With PBEsol, we obtain for HfRhPdZn (I-4m2) an enthalpy of formation of -0.76 eV atom⁻¹.

Calculations on Hf<sub>2</sub>ZrTiSe<sub>8</sub> (C2/m) with r2SCAN+rVV10 yield an enthalpy of formation of -1.48 eV atom⁻¹.

With HSE06, we obtain for Al<sub>7</sub>PSb<sub>6</sub> (I-4m2) an enthalpy of formation of -0.31 eV atom⁻¹.

With r2SCAN+rVV10, we obtain for ZrMnNi6 (P4/mmm) an enthalpy of formation of -0.28 eV atom⁻¹.

Calculations on C<sub>8</sub>H<sub>6</sub>N<sub>2</sub>O<sub>2</sub>S<sub>4</sub> (P-1) with BEEF-vdW yield an enthalpy of formation of -0.19 eV atom⁻¹.

With SCAN+rVV10, we obtain for BaSrCd<sub>4</sub>O<sub>6</sub> (C2/m) (remark: doubtful: it includes the strain energy of another functional's geometry) an enthalpy of formation of -1.80 eV atom⁻¹.

Calculations on NaLaTa2O6 (Fm-3m) with PBEsol yield an enthalpy of formation of -2.85 eV atom⁻¹.

Calculations on YCu<sub>4</sub>Ga (Cmmm) with PET-OMat-S (machine-learned potential) yield an enthalpy of formation of -0.31 eV atom⁻¹.

Calculations on Nb<sub>2</sub>NiBi (P2<sub>1</sub>/m) with r2SCAN yield an enthalpy of formation of 0.10 eV atom⁻¹.

Calculations on Au<sub>5</sub>GaP (P4/mmm) with AM05 yield an enthalpy of formation of 0.07 eV atom⁻¹.

With r2SCAN, we obtain for NaSrSnNbO<sub>6</sub> (F-43m) an enthalpy of formation of -2.64 eV atom⁻¹.

With PBEsol, we obtain for Co<sub>7</sub>Pd (P-6m2) an enthalpy of formation of 0.04 eV atom⁻¹.

Calculations on Ir<sub>3</sub>AgCu<sub>2</sub> (P3m1) with mBEEF (remark: doubtful: it includes the strain energy of another functional's geometry) yield an enthalpy of formation of 0.20 eV atom⁻¹.

With HSE06, we obtain for Mg<sub>4</sub>NiRhPd<sub>2</sub>Sb<sub>4</sub> (I222) (remark: doubtful: it includes the strain energy of another functional's geometry) an enthalpy of formation of -0.62 eV atom⁻¹.

Calculations on TaMoIrRh (Pmmm) with rev-vdW-DF2 yield an enthalpy of formation of -0.42 eV atom⁻¹.

With SCAN+rVV10, we obtain for Cu2CoSe3 (Pmmn) (remark: doubtful: it includes the strain energy of another functional's geometry) an enthalpy of formation of -0.09 eV atom⁻¹.

With mBEEF, we obtain for BaPbTa2O6 (P4/mmm) an enthalpy of formation of -2.58 eV atom⁻¹.

With MS1, we obtain for ordered Sn<sub>0.25</sub>Ge<sub>0.125</sub>Si<sub>0.625</sub> (P1) (remark: doubtful: it includes the strain energy of another functional's geometry) an enthalpy of formation of 0.17 eV atom⁻¹.

With SevenNet-l3i5 (machine-learned potential), we obtain for Hf<sub>3</sub>Fe<sub>2</sub>Ni (I4/mmm) an enthalpy of formation of -0.42 eV atom⁻¹.

With WC, we obtain for B<sub>7</sub>N<sub>5</sub>P<sub>2</sub> (R3m) (remark: doubtful: it includes the strain energy of another functional's geometry) an enthalpy of formation of -0.83 eV atom⁻¹.

With BLYP, we obtain for Sr<sub>2</sub>Ca<sub>2</sub>Mg<sub>2</sub>P<sub>2</sub>BiSb (Cm) (remark: doubtful: it includes the strain energy of another functional's geometry) an enthalpy of formation of -1.09 eV atom⁻¹.

With PBEsol, we obtain for La<sub>2</sub>Ag<sub>2</sub>Cu (C2/m) an enthalpy of formation of -0.21 eV atom⁻¹.

Calculations on Ti2PtSiGe (Immm) with PET-OMat-S (machine-learned potential) yield an enthalpy of formation of -0.77 eV atom⁻¹.

Calculations on Sn<sub>2</sub>H<sub>4</sub>O<sub>2</sub>SSe (Pc) with optB88-vdW (remark: doubtful: it includes the strain energy of another functional's geometry) yield an enthalpy of formation of -0.27 eV atom⁻¹.